First-principles data

When Ga7S10 (R32) is calculated with r2SCAN + spin-orbit coupling, the r2SCAN gap with the coupling is 2.68 eV.

We ran hybrid DFT (HSE06) on Ba2La2O13Si4 (P-1) and found that its calculated band gap is 6.9 eV.

We ran DFT (r2SCAN) on F6KTl2Y (P2_1/c) and found that its electrons per atom (filled shells, K 3p) is 6.0, its band centre from the valence band top (filled shells, K 3p) is -10.31 eV, its electrons per atom (filled shells, Tl 6s) is 1.9, its band centre from the valence band top (filled shells, Tl 6s) is -1.83 eV, its electrons per atom (filled shells, Tl 6p) is 0.4 and its band centre from the valence band top (filled shells, Tl 6p) is -2.39 eV.

When CrF2O8P2V (P-1) is calculated with r2SCAN+U, the electron mass (at 6° from a) is 3.3 m_e, the electron mass (at 25° from the normal to the ac plane) is 6.4 m_e and the electron mass (at 10° from [01−1]) is 11 m_e.

We ran DFT (r2SCAN) on S2Y (Pnma) and found that its hole mass (along a) is 0.22 m_e, its hole mass (along c) is 0.67 m_e and its hole mass (along b) is 17 m_e.

We ran DFT (r2SCAN) on Au3SiP7 (P21/m) and found that its shear modulus is 53.3 GPa, its Young's modulus is 136 GPa, its Poisson ratio is 0.28, its density is 6.94 g/cm³, its hydrostatic bulk modulus is 101 GPa and its universal anisotropy index is 0.92.

When AgAlGe2O6 (C2/c) is calculated with DFT (r2SCAN), the field gradient Vzz (Ag) is -12.2 ×10²¹ V/m², the field gradient's asymmetry (Ag) is 1, the field gradient Vzz (Al) is -1.62 ×10²¹ V/m², the field gradient's asymmetry (Al) is 0.44, the quadrupole coupling size (Al) is 5.73 MHz and the highest NQR line (Al) is 1.66 MHz.

When BaFeO4Y (Pnma) is calculated with r2SCAN+U, the electrons per atom (filled shells, Ba 5p) is 5.9, the band centre from the valence band top (filled shells, Ba 5p) is -11.05 eV, the electrons per atom (filled shells, Y 4d) is 1.3, the band centre from the valence band top (filled shells, Y 4d) is -2.74 eV, the electrons per atom (filled shells, Fe 3d) is 5.7 and the band centre from the valence band top (filled shells, Fe 3d) is -5.44 eV.